1. V_O with NH added near the interface between amorphous HfO<sub>2</sub> and monolayer WSe<sub>2</sub>, distance from interface 1 into the amorphous HfO<sub>2</sub>: 2.0 Å: HISS (remark: one site in one model; the defect moves or rebonds away from this site; includes a wider rearrangement of the stack; a lower structure may be missing; not checked against measurements) passivation reaction energy (negative if exothermic) exchanging atoms with N2 molecules and H2 molecules (Fermi level at mid-gap of monolayer WSe2) -1.95 eV, passivation reaction energy (negative if exothermic) from NH3, releasing H2 (Fermi level at mid-gap of monolayer WSe2) -0.72 eV